First-principles data

Crystal	Symmetry	System	Theory	Remark	γ_surf [J m-2]
cubic MnGe (manganese monogermanide)	P213, cubic	(001) slab, 9.2 Å thick	LDA	-	1.90
CaCoNiAs2	I-4m2	(100) surface, 4.0 Å film	PBEsol	-	1.03
cubic NiS (nickel monosulfide)	Fm-3m, cubic	(001) slab, 14.0 Å thick	PBE	doubtful: it includes the strain energy of another functional's geometry	-0.13
rhombohedral InGaSbAs	R3m, rhombohedral	(11-20) slab, 4.3 Å thick	PBE	doubtful: it includes the strain energy of another functional's geometry	0.38